Calculated properties

We ran Boltzmann equation in r²SCAN on monoclinic Rb2SrCd2O4 [C2/m, #12] and found that its relative coherence contribution to the lattice thermal conductivity at 300 K (r2SCAN) is 7 %, its Tr(κL)/3 at 300 K from DFT (r2SCAN) and the Boltzmann transport equation is 2.66 W/(m·K), its lattice thermal conductivity anisotropy ratio κ_max/κ_min at 300 K (BTE, r2SCAN) is 1.60, its smallest principal value of the lattice thermal conductivity tensor at 300 K from the Boltzmann transport equation with r²SCAN is 1.93 W/(m·K) and its mean relative phonon linewidth at 300 K (r2SCAN) is 3.1 %.
When KNa2Bi [Fm-3m] is calculated with DFT (r2SCAN), the magnetization M is 0.0 μB/atom.